| compound | symmetry | theory | result |
|---|---|---|---|
| HfLiCsF₆ | No. 149 | MVS | mh* (harmonic average over directions) 2.683 m₀ |
| SnIrMnTi | No. 216 | r2SCAN | lattice parameter a 6.195 Å; density ρ 11.56 g/cm³; average nearest-neighbor distance 2.682 Å; average distance from Ir to its 8 nearest neighbors 2.682 Å |
| AlCu₂Ta | No. 123 | PET-OMAD-S (machine-learned potential) | bulk modulus 150 GPa |
| ScCsO₂ | No. 194 | HSE06 | ΔEf -2.6 eV per atom |